Calculated properties

Crystal	Symmetry	Functional	Remark	Average DOS within approximately ±0.4 eV of the Fermi level [states/eV per atom]
CoNiP	P4/nmm	r2SCAN+rVV10	doubtful: the average over energy may be far from the value at the Fermi level itself, and can even change the other way	0.325